(110)-oriented FeCu$_{3}$ surface (P4/mmm), 5.4 Å thin film | DFT-PBE | total magnetic moment per atom 0.72 Bohr magnetons per atom
CaMnAsBi (I$\bar{4}$m2), Fe dopant on a Mn site, ε$_{biaxial}$ = +3%, strain plane (001) in the ordered-cell basis, doping level 1/10 | r2SCAN+rVV10 (remark: doubtful) | total magnetic moment per cell 0.447 μ_B | maximum spin magnetic moment on a single atom 4.020 μ_B
cubic perovskite KMgF$_{3}$, Zn dopant on a Mg site, 1-in-7 replacement | revPBE (remark: doubtful: it includes the strain energy of another functional's geometry) | substitution energy 3.37 eV
GaAl$_{2}$PAs$_{2}$ (I$\bar{4}$m2) | PBE+D3(BJ) (remark: doubtful) | average electron effective mass 0.22 m_e